* B1 MgO, vacancy–N complex (V_O–N_O), +2 charge state, S = 1/2, symmetry close to C2: DD-PBE0 on HSE06 geometries total spin-up minus spin-down population of the Mg atoms 0.05 electrons, total spin-up minus spin-down population of the N atoms 0.81 electrons, total spin-up minus spin-down population of the O atoms 0.13 electrons